Compound, Symmetry, Case, Method, Adsorption energy of H by r2SCAN [eV]
niobium aluminum carbide Nb3AlC, Cmcm, "(0 1 0) facet, slab: large", r²SCAN, -1.13